crystal	symmetry	system	functional	result
GeSbTe3	R-3, No. 148	temperature: 600, bands: hse06, carriers: holes, doping: 19	phonons at Γ and the response to a field (r2SCAN+rVV10)	static permittivity entered in the AMSET transport calculation 38.1; effective polar phonon energy 16 meV
HgSe3Zn2	Imm2, No. 44	-	DFT (r2SCAN)	bulk modulus B 60 GPa